DFT results

r2SCAN ΔSCF run on amorphous InGaZnO4 of low density (4.75 g/cm³), In atom (with a share of the trapped electrons; neighbours O at 2.16, 2.19 and 2.23 Å; nearest metal Zn at 2.62 Å; 1.71 Å from the defect) at an O vacancy holding one H (charge -1; as H on metal; the missing O was bonded to 1 In, 1 Ga and 1 Zn; nearest metals In at 1.7 Å, Zn at 1.8 Å, Ga at 2.3 Å, In at 3.7 Å and In at 4.2 Å) (remark: not checked against measurements; a learned potential made the glass; metals trap two of the electrons, and in HSE06 such forms are almost never as stable as charge +1; without the cell's charged background, about 0.2 eV higher per unit of positive charge) finished: indium 3d core-level binding energy minus its mean value in the film without defects = -0.41 eV